| crystal | functional | remark | total (electronic + ionic) dielectric constant of the film's bulk phase along the interface normal | bulk ε∞ of the film material along the surface normal |
|---|---|---|---|---|
| Fm-3m MgO(100) on Fm-3m HfN(100) | r²SCAN+rVV10 | this method missed its lab check | 9.38 | 3.01 |
| Fm-3m CaF2(110) on Fm-3m ZrN(100) | r²SCAN+rVV10 | this method missed its lab check | 7.05 | 2.20 |